HfSc2O2 [Immm]; MACE-MPA-0 (machine-learned potential) (remark: without LO-TO splitting); ω_max(Γ): 401 cm-1
CuCrTe4 [P2/m], under biaxial strain of -3% in the (100) plane; DFT-PBEsol (remark: without LO-TO splitting); ω_max(Γ): 259 cm-1
Nb3Li2NaO6 [Cm]; DFT-PBEsol (remark: without LO-TO splitting); ω_max(Γ): 636 cm-1
V3MoO6 [R3]; DFT-PBEsol (remark: without LO-TO splitting); ω_max(Γ): 651 cm-1
TlCdCsF4 [I4mm], lattice parameters set to CsMgTlF4 values; hybrid DFT (HSE06) (remark: without LO-TO splitting); ω_max(Γ): 604 cm-1
Ga5PdSc [P4/mmm]; hybrid DFT (HSE06) (remark: without LO-TO splitting); ω_max(Γ): 245 cm-1
PbSe2 [I4/mcm], uniaxial strain ε = -1.5% along [100]; DFT (r2SCAN) (remark: without LO-TO splitting); ω_max(Γ): 271 cm-1
Ti2Te [P63/mmc], on the lattice of Pt2Te; DFT (r2SCAN) (remark: without LO-TO splitting); ω_max(Γ): 282 cm-1
ScCo4Zn [F-43m], +3% uniaxial strain along [111]; DFT (r2SCAN) (remark: without LO-TO splitting); ω_max(Γ): 352 cm-1
Ba2Cu2In [Immm]; DFT (r2SCAN) (remark: without LO-TO splitting); ω_max(Γ): 112 cm-1
alpha-IrV, uniaxial strain ε = -1.5% along [100]; HSEsol (remark: without LO-TO splitting); ω_max(Γ): 410 cm-1
In3BN2P2 [P-4m2], +1.5% biaxial strain in the (001) plane, other dimensions held; hybrid DFT (HSE06) (remark: without LO-TO splitting); ω_max(Γ): 648 cm-1
Cr2Co [Fd-3m], -1.5% biaxial strain in the (111) plane, other dimensions held; DFT (r2SCAN) (remark: without LO-TO splitting); ω_max(Γ): 335 cm-1
ZrSnCl6 [R-3], uniaxial strain ε = +0.8% along [0001]; DFT-PBEsol (remark: without LO-TO splitting); ω_max(Γ): 321 cm-1
half-Heusler GaPtTa; DFT (r2SCAN) (remark: without LO-TO splitting); ω_max(Γ): 200 cm-1
V2O [P-3m1]; DFT-PBEsol (remark: without LO-TO splitting); ω_max(Γ): 501 cm-1
Al5PAs4 [I-4m2]; DFT (r2SCAN) (remark: without LO-TO splitting); ω_max(Γ): 439 cm-1
HgBa [Pm-3m]; DFT-PBEsol (remark: without LO-TO splitting); ω_max(Γ): 76 cm-1
Zn8S6SeTe [R3m]; DFT (r2SCAN) (remark: without LO-TO splitting); ω_max(Γ): 334 cm-1
KLiBeTe2 [P3m1]; PET-OMAD-S+D3(BJ) (machine-learned potential) (remark: without LO-TO splitting); ω_max(Γ): 477 cm-1
Cr3N2 [R-3m]; DFT (r2SCAN) (remark: without LO-TO splitting); ω_max(Γ): 631 cm-1
Al4NiCo3 [Im-3m]; DFT-PBEsol (remark: without LO-TO splitting); ω_max(Γ): 386 cm-1
PbHfSi2CGe3 [Cm]; DFT (r2SCAN) (remark: without LO-TO splitting); ω_max(Γ): 706 cm-1
MoSeTe [P-3m1]; rVV10 (remark: without LO-TO splitting); ω_max(Γ): 270 cm-1